crystal	symmetry	system	method	density of electronic states g(E) within roughly 0.4 eV on either side of the Fermi level [states/eV per atom]
Ag12In3Sn	P4/mmm	-	DFT-r2SCAN	0.285
Pt3MoSe6Te2	Pmm2	on the lattice of W3MoSe6Te2	r²SCAN+D3(BJ)	0.536